DFT results

the reaction SiH2F* → SiH2* + F* on Si-terminated C54-TiSi2(111) / harmonic transition-state theory on r²SCAN+rVV10//rev-vdW-DF2 (remark: the same calculation in rev-vdW-DF2 missed its lab check on barriers) / log10 of the rate constant of the forward reaction in s⁻¹ at 200 °C 8.7 / log10 of the rate constant of the forward reaction in s⁻¹ at 300 °C 9.4 / log10 of the rate constant of the forward reaction in s⁻¹ at 400 °C 9.9 / lg(k_rev/s⁻¹) at 300 °C, site-normalised, unit coverages 9.8
Al(N(CH₃)₂)F₂ fragment on the aluminum/Co-terminated CoAl(110) surface / r²SCAN+rVV10//rev-vdW-DF2 (remark: the same calculation in rev-vdW-DF2 missed its lab check; the slab's lower magnetic state isn't used) / adsorbate binding energy (negative = attractive) -2.42 eV / formation energy E_f with respect to solid aluminum and gaseous CH₄, NH₃, HF and H₂ -3.21 eV
N on O's site in amorphous InGaZnO4, at an O site originally bonded to In at 2.05 Å, In at 2.06 Å, In at 2.12 Å / HSE06 hybrid DFT (remark: a learned potential made the glass; not checked against measurements, and a related check on crystals missed; one site in one model) / reaction energy for filling the oxygen vacancy with ½N₂ (charge state 0 → -1, Fermi level at the CBM, negative if favorable) 0.77 eV / reaction energy for filling the oxygen vacancy with ½N₂ (charge state +2 → -1, Fermi level at the CBM, negative if favorable) 0.90 eV
pseudomorphic Pt film on Pd(111) / r²SCAN+rVV10 (remark: this method missed its lab check on wetting; the slab's magnetism may be an artefact) / incremental formation energy per atom of layer 1 vs. unstrained bulk metal (negative values indicate wetting) -0.03 eV / change in surface free energy from the first ML at 0 K, with the metal chemical potential set to the bulk metal -0.07 J/m^2 / first-layer binding energy per atom with respect to isolated gas-phase atoms (positive if bound) 6.14 eV
the reaction CH3C(CH2)CH3* → CH3C(CH2)CH2* + H* on Ru(10-11) / rev-vdW-DF2 (remark: not checked against measurements) / reaction energy with each species adsorbed separately -0.63 eV
sapphire (Al₂O₃), interstitial C, in the lowest-lying minimum on its diffusion path / GGA-PBEsol (remark: not checked against measurements) / algebraically smallest eigenvalue of Pij, the elastic dipole tensor, in the -2 charge state with EF at the valence-band edge (positive if the crystal expands) 4.0 eV / middle principal elastic dipole moment at charge -2, Fermi level at VBM (sign convention: positive expands the crystal) 30.6 eV / maximum eigenvalue of the elastic dipole tensor Pij for q = -2 and EF = E_VBM (positive = expansive) 35.6 eV
SrTiO₃ perovskite with 2 Nb on Ti sites and 1 strontium vacancy per 8 f.u., most favorable arrangement found, cell and ions relaxed, space group P2, referred to pseudo-cubic axes a ≤ b ≤ c / DFT-LDA (remark: the same calculation in PBEsol on the r2SCAN+rVV10 structure missed its lab check) / electronic contribution to the permittivity along a 6.14 / optical dielectric constant along the b axis 6.19 / electronic (ion-clamped) permittivity along c 5.97
Ti(C₇H₁₃BN)Cl₃ as a crystalline solid, molecular crystal, P21, Z = 2 (primitive cell) / rev-vdW-DF2 / shortest intermolecular Cl···C distance 3.41 Å